Formula, Space group, System, Method, Volume [Å³ per atom]
Gd4CuCoO8, No. 65, -, PBE+U, 13
MoC, P3m1, -, PET-OMat-S (machine-learned potential), 12
ordered Si0.75Sn0.25, No. 115, -, r²SCAN, 23
WBiI, No. 187, at 4 GPa, rev-vdW-DF2, 24
SnSi5C6, No. 156, at 15 GPa, PBEsol, 11
PdAu, No. 166, (10-10) in-plane biaxial strain of -0.5%, EAM (force field), 16
Ba2SrTi3O9, No. 99, (001) in-plane biaxial strain of +2.4%, PET-OMat-S+D3(BJ) (machine-learned potential), 13
Nb2CN, No. 164, (0001) in-plane biaxial strain of +2%, LAK, 12
IrPtSi2, Pmn21, -0.5% uniaxial strain along [100], r²SCAN, 15
TlNaPb2I6, P4/mmm, -, PBEsol, 48
WMo2VS8, No. 156, (0001) in-plane biaxial strain of +1.5%, PBE+D3(BJ), 18
ordered Sn0.3Si0.2Ge0.5, No. 160, uniaxial strain ε = +1.6% along [0001], GFN1-xTB (tight binding), 26